monoclinic BaCaNi (space group P2$_{1}$/m) / SevenNet-0 (machine-learned potential) (remark: doubtful: it relaxed to a cell whose proportions differ from the given one's by over 8%) / volume per atom: 34.4 Å³ per atom
HfZrCTe (space group P63mc) / DFT (r2SCAN) / volume per atom: 17.9 Å³ per atom
MgVN2 (space group R-3m) / DFT (PBEsol) / volume per atom: 9.0 Å³ per atom
cubic W$_{6}$SiAs (space group Pm$\bar{3}$) / PET-MAD-S 1.6 (machine-learned potential) / volume per atom: 15.0 Å³ per atom